DFT results

Formula; Case; Theory; Remark; Binding energy (positive if bound) relative to interstitial H 9.5 Å into the Si0.75Ge0.25 (Fermi level at the VBM of Si0.75Ge0.25) [eV]; Binding energy (positive if bound) relative to interstitial H 9.5 Å into the Si0.75Ge0.25 (Fermi level at mid-gap of Si0.75Ge0.25) [eV]; Binding energy (positive if bound) relative to interstitial H 9.5 Å into the Si0.75Ge0.25 (Fermi level at the CBM of Si0.75Ge0.25) [eV]
Si dangling bond (backed by two Si and one Ge) with added H near the interface of nitrided SiO2 on Si0.75Ge0.25(110) strained to Si; 0.7 Å from interface 1 on the Si0.75Ge0.25 side; r²SCAN; "one site in one model; a lower structure may be missing; the same calculation in HSE06 missed its lab check"; 2.32; 2.59; 2.26